[r2SCAN meta-GGA] orthorhombic Y3RuO7 (C2221): rms displacement at 298 K (O, a) = 0.099 Å, rms displacement at 298 K (O, b) = 0.085 Å, rms displacement at 298 K (O, c) = 0.076 Å
[r2SCAN+U] CaMg14CoO16 (P4/mmm): rms displacement at 298 K (Ca, c) = 0.051 Å, rms displacement at 298 K (Ca, perpendicular to c) = 0.058 Å, rms displacement at 298 K (Mg, c) = 0.067 Å, rms displacement at 298 K (Mg, perpendicular to c) = 0.065 Å, rms displacement at 298 K (Co, c) = 0.062 Å, rms displacement at 298 K (Co, perpendicular to c) = 0.061 Å
[r2SCAN+U] rhombohedral Mg2FeNbO6 (R3): rms displacement at 298 K (O, c) = 0.076 Å, rms displacement at 298 K (O, perpendicular to c) = 0.071 Å
[r2SCAN meta-GGA] orthorhombic DyCuS2 (Pnma): rms displacement at 298 K (Dy, a) = 0.089 Å, rms displacement at 298 K (Dy, b) = 0.084 Å, rms displacement at 298 K (Dy, c) = 0.096 Å, rms displacement at 298 K (Cu, a) = 0.133 Å, rms displacement at 298 K (Cu, b) = 0.138 Å, rms displacement at 298 K (Cu, c) = 0.118 Å
[r2SCAN+U+rVV10] monoclinic NH4V(NH3)O(PO4) (P21): rms displacement at 298 K (H, a) = 0.182 Å, rms displacement at 298 K (H, b) = 0.186 Å, rms displacement at 298 K (H, c) = 0.191 Å
[r2SCAN meta-GGA] NiAs-type PtSn: rms displacement at 298 K (Pt, c) = 0.062 Å, rms displacement at 298 K (Pt, perpendicular to c) = 0.090 Å, rms displacement at 298 K (Sn, c) = 0.086 Å, rms displacement at 298 K (Sn, perpendicular to c) = 0.078 Å
[r2SCAN meta-GGA] orthorhombic ordered Na0.5Li1.5Si3 (Pnma): rms displacement at 298 K (Na, a) = 0.122 Å, rms displacement at 298 K (Na, b) = 0.145 Å, rms displacement at 298 K (Na, c) = 0.155 Å, rms displacement at 298 K (Li, a) = 0.135 Å, rms displacement at 298 K (Li, b) = 0.149 Å, rms displacement at 298 K (Li, c) = 0.148 Å
[r2SCAN meta-GGA] rhombohedral K2Ca(CO3)2 (R-3m): rms displacement at 298 K (K, c) = 0.154 Å, rms displacement at 298 K (K, perpendicular to c) = 0.113 Å, rms displacement at 298 K (Ca, c) = 0.107 Å, rms displacement at 298 K (Ca, perpendicular to c) = 0.085 Å, rms displacement at 298 K (C, c) = 0.104 Å, rms displacement at 298 K (C, perpendicular to c) = 0.093 Å